With r²SCAN, we obtain for P on C's site next to interstitial N in 4H-SiC (P63mc) (4H polytype, charge 0, on the C site with 4 Si at 1.88 to 1.90 Å) (remark: such values missed their lab check) a C 1s E_B(defective) − E_B(pristine) in the initial-state picture for an atom 2.0 Å from the defect centre of -0.01 eV, a C 1s E_B(defective) − E_B(pristine) in the initial-state picture for an atom 2.5 Å from the defect centre of -0.37 eV, a C 1s E_B(defective) − E_B(pristine) in the initial-state picture for an atom 2.6 Å from the defect centre of -0.57 eV, a C 1s E_B(defective) − E_B(pristine) in the initial-state picture for an atom 3.5 Å from the defect centre of 0.08 eV, a C 1s E_B(defective) − E_B(pristine) in the initial-state picture for an atom 3.8 Å from the defect centre of -0.41 eV and an initial-state C 1s ΔBE referenced to the defect-free host (1 atom, distance to defect center 4.1 Å, algebraic minimum over 2 nonequivalent sites at that distance) of -0.23 eV.